DFT results

r²SCAN with HSE06 band edges run on BiNbO4 [P-1], O vacancy, site 2i at 0.46 0.17 0.86 finished: charge-state transition level (0/2+) referenced to the VBM = 2.83 eV, charge-state transition level (0/2+) under the CBM = 1.01 eV
DD-RSH-CAM run on orthorhombic AgZnPS4 [Pna21, no. 33], Va_S, Wyckoff position 4a (0.17, 0.95, 0.85) (remark: further charges may be stable) finished: charge-state transition level (+/2+) referenced to the VBM = 0.96 eV, charge-state transition level (+/2+) under the CBM = 2.96 eV, charge-state transition level (0/+) referenced to the VBM = 1.17 eV, charge-state transition level (0/+) under the CBM = 2.75 eV
r²SCAN with HSE06 band edges run on tetragonal BaAgSeF [P4/nmm, no. 129], Va_Se finished: charge-state transition level (+/2+) referenced to the VBM = 0.66 eV, charge-state transition level (+/2+) under the CBM = 1.60 eV, charge-state transition level (0/+) referenced to the VBM = 0.68 eV, charge-state transition level (0/+) under the CBM = 1.58 eV
r²SCAN+rVV10 with HSE06 band edges run on hexagonal molybdenum ditelluride [P-6m2, no. 187], Nb_Mo, Wyckoff site 2h, x = 1/3, y = 2/3, z = 0.32 finished: charge-state transition level (-/0) referenced to the VBM = 0.32 eV, charge-state transition level (-/0) under the CBM = 0.96 eV